When Ta3Al [Pm-3n] is calculated with AM05, the average DOS within approximately ±0.2 eV of the Fermi level is 1.411 states/eV per atom.